compound	space group	case	functional	computed smallest direct gap [eV]
ordered In$_{0.5}$Al$_{0.5}$BN$_2$	Pm, monoclinic	-1.5% uniaxial deformation along [001]	HSE06 hybrid DFT	3.634